Calculated properties

Q: What does r²SCAN give for Hf2Zr2C3O (R-3m, no. 166)?
A: The volume per atom is 12.6 Å^3/atom.

Q: What does HSE give for Ag2CdGeTe4 (Pc, no. 7)?
A: The net magnetic moment μ is 0.00 Bohr magnetons per atom.

Q: What does DD-RSH-CAM with spin-orbit coupling give for BiZnO3 (R3, no. 146)?
A: The calculated DD-RSH-CAM minimum direct gap minus fundamental gap is 0.85 eV.

Q: What does phonons alone in r²SCAN, at 300 K give for La2Ni2Si (Immm, no. 71)?
A: The electron mean free path λ at 300 K (r2SCAN, with any SOC correction) is 1.9 nm and the resistivity due to electron-phonon scattering at 300 K is 112.16 micro-ohm cm.